Calculated properties

hybrid DFT (HSE06) run on monoclinic Ba3Cu2P4 (space group No. 12) finished: calculated E_g = 0.00 eV